At the HSE06 level, a substitutional Ca impurity at the In site (Ca_In) in Al3InAs4 (P-43m) (an ordered alloy) shows a r_min(Ca–As), charge state q = 0 of 2.77 Å, a calcium displacement from the lattice site in the 0 charge state of 0.30 Å, a r_min(Ca–As), charge state q = -1 of 2.74 Å and a calcium displacement from the lattice site in the -1 charge state of 0.02 Å.